According to DFT-PBEsol, LaZrPO6 (space group P312) has a bulk modulus B0 of 159 GPa.
According to r2SCAN+SOC, tetragonal V2Pt3Zn (space group P4/mmm, #123) (uniaxially strained by +1.5% along [001]) has a V/N of 14.1 Å^3/atom.
At the DFT-r2SCAN level, trigonal Cd4Hg2STe5 (space group P3m1, #156) (-2% equibiaxial strain in (0001)) shows a lowest zone-centre optic mode frequency (negative when imaginary) of 14.12 cm^-1.
According to DFT-PBEsol, half-Heusler ScPtSb (-3% equibiaxial strain in (110)) (remark: without LO-TO splitting) has a highest phonon wavenumber at q = 0 (without LO–TO splitting) of 258 cm^-1.
According to MS1, hexagonal NbCuB (space group P-62m, #189) has a density of electronic states g(E) within roughly 0.2 eV on either side of the Fermi level of 0.434 states/eV per atom.
According to DFT-PBEsol, monoclinic PdAgO2 (space group C2/m, #12) has a V/N of 13.4 Å^3/atom.
At the RS-DDH level, tetragonal AgInSiSe4 (space group I-4, #82) shows a calculated minimum direct band gap of 2.317 eV.
In experiments on Si (Fd-3m) at ambient pressure, the highest zone-centre phonon is 520 cm⁻¹ (Raman scattering). According to DFT-r2SCAN, cubic silicon (space group Ia-3, #206) (under an applied pressure of 4 GPa) (remark: without LO-TO splitting) has a highest phonon wavenumber at q = 0 (without LO–TO splitting) of 491 cm^-1.
At the SevenNet-0 (machine-learned potential) level, orthorhombic La2Ni8SiGe (space group Immm, #71) shows a lowest zone-centre optic mode frequency (negative when imaginary) of 48.51 cm^-1.
According to DFT-PBEsol, tetragonal TaWMo3 (space group I4mm, #107) has a basal-plane ρλ of 9.631 10⁻¹⁶ Ω m², a product of resistivity and electron mean free path along the c direction of 10.90 10⁻¹⁶ Ω m², a VRH Poisson's ratio of 0.296, a polycrystalline longitudinal elastic wave velocity vl of 5.728 km/s, a polycrystalline transverse sound velocity of 3.086 km/s and an elastic Debye temperature θD of 408.7 K.
At the WC level, tetragonal Ba2GaO3Cl (space group P4/nmm, #129) (remark: doubtful: it includes the strain energy of another functional's geometry) shows a formation energy per atom of -2.62 eV atom⁻¹.
According to rSCAN, tetragonal PdNi2Al (space group P4/mmm, #123) (uniaxially strained by -1% along [001]) has a magnetization M of 0.20 μB/atom.
According to WC, cubic YAu2Al (space group Fm-3m, #225) (at the lattice parameters of ZrAu2Al) has a density of electronic states g(E) within roughly 0.2 eV on either side of the Fermi level of 0.405 states/eV per atom and an avg. Fermi velocity vF of 7.928 10⁵ m/s.
According to DFT-PBEsol, VZn3 (space group Pm-3m) (remark: without LO-TO splitting) has a highest phonon wavenumber at q = 0 (without LO–TO splitting) of 277 cm^-1.
At the DFT-HSE06 level, tetragonal BeZnS2 (space group P-4m2, #115) (uniaxially strained by -1.5% along [001]) shows a calculated minimum direct band gap of 4.163 eV.
According to DFT-PBEsol, InCu5Sn2 (space group Amm2) has a density ρ of 8.785 g/cm3, an average nearest-neighbour interatomic distance of 2.613 Å, an a of 4.250 Å, a unit-cell parameter b of 6.179 Å, a unit-cell edge length c of 9.644 Å and an average of the 12 shortest interatomic distances from the In site of 2.842 Å.